[PBEsol] Al₄TiW (space group Amm2): mean atomic volume = 15.2 Å3/atom